Simulation summary

a free-standing (100) film of 6 cation layers cut from polar orthorhombic (Pca21) Hf0.5Zr0.5O2 (polar axis c, Hf and Zr in alternate planes, at +3% biaxial strain, bare) was studied in r2SCAN+rVV10 (remark: this method missed its lab check; it may have no barrier to the lower form; only metastable), where its deviation of the cation interplanar spacing d_1,2 from its bulk value (planes indexed from the surface with positive polarization charge) equals 0.6 %, its deviation of the cation interplanar spacing d_2,3 from its bulk value (planes indexed from the surface with positive polarization charge) equals 0.7 %, its deviation of the cation interplanar spacing d_3,4 from its bulk value (planes indexed from the surface with positive polarization charge) equals 0.7 % and its deviation of the cation interplanar spacing d_4,5 from its bulk value (planes indexed from the surface with positive polarization charge) equals 0.4 %.